First-principles data

1. Sr2AlSi (Amm2): r2SCAN volume 30.6 Å³ per atom
2. tetragonal Gd2 Ge1 Mo1 O8 (I-4): r2SCAN volume 12.3 Å³ per atom
3. monoclinic ordered BaIn<sub>1.5</sub>Ga<sub>0.5</sub> (Cm): r2SCAN volume 31.0 Å³ per atom
4. Sr2CuIn3 (Fmmm): r2SCAN volume 28.4 Å³ per atom
5. Ag3VF8 (C222): r2SCAN volume 17.8 Å³ per atom
6. tetragonal ordered Hf<sub>2</sub>Sn<sub>0.5</sub>Ge<sub>0.5</sub> (P4/mcc): r2SCAN volume 20.6 Å³ per atom
7. cubic Mg1 Nb3 O12 Sr4 (Im-3m): r2SCAN volume 13.0 Å³ per atom
8. tetragonal Ni2 Sn1 Tb2 (P4/mbm): r2SCAN volume 19.7 Å³ per atom